We ran DFT (r2SCAN) on Ba3SrCa4Sb4 (Amm2) and found that its density is 4.277 g/cm³, its mean nearest-neighbour distance is 3.431 Å, its cell parameter a is 7.050 Å, its unit-cell edge length b is 7.051 Å, its c-axis lattice parameter is 17.91 Å and its mean separation ⟨d⟩ between strontium and its 13 closest neighbors is 3.980 Å.
We ran DFT (PBEsol) on ScKTe2 (P6_3/mmc, No. 194) (on the lattice of RbScTe2) (remark: doubtful) and found that its average high-frequency dielectric constant is 8.456 and its directionally averaged long-wavelength refractive index is 2.908.
When IrNbMo2 (P4_2/mmc, No. 131) is calculated with r²SCAN+SOC, the calculated band gap is 0.00 eV.
We ran DFT (PBEsol) on Ti2Ag (I4/mmm) (-2% uniaxial strain along [100]) and found that its lowest zone-center optical phonon frequency (negative if imaginary) is 128.2 cm^-1.
When Al2Ni2VTa (P-4m2, No. 115) is calculated with DFT (r2SCAN), the atomic volume is 15.0 Å³/atom.
When Sn2GeSi9 (P3m1) (+1.2% uniaxial strain along [0001]) is calculated with SevenNet-l3i5 (machine-learned potential), the strain energy Es is 1.019 meV per atom and the uniaxial stress (tension positive) is 1.177 GPa.
When VWGe2Si2 (Amm2, No. 38) is calculated with hybrid DFT (HSE06), the density of states within about 0.2 eV of the Fermi energy is 0.278 states/eV per atom.
When AlBN2 (P-4m2, No. 115) is calculated with DFT (PBEsol), the lowest zone-center optical phonon frequency (negative if imaginary) is 423.5 cm^-1, the orientation-averaged phonon thermal conductivity at 300 K is 114.7 W m⁻¹ K⁻¹, the phonon thermal conductivity perpendicular to the c-axis at 300 K is 122.9 W m⁻¹ K⁻¹ and the direction-averaged lattice contribution to the thermal conductivity at 300 K with every element isotopically pure is 117.5 W m⁻¹ K⁻¹.
When In4P2BiSb (P3m1, No. 156) is calculated with DFT (PBEsol) (remark: without LO-TO splitting), the maximum zone-center phonon frequency (no LO-TO splitting) is 306 cm^-1.
We ran HSE06+D3(BJ) on Mo3NbS2Se6 (P3m1, No. 156) and found that its calculated band gap is 0.00 eV.
We ran GW (G₀W₀@HSE06) on ZnIn2ZrN4 (I-4) and found that its calculated band gap is 2.61 eV.
We ran AM05 on ZnBeTe2 (Pmn2_1, No. 31) and found that its calculated min. direct gap is 1.880 eV.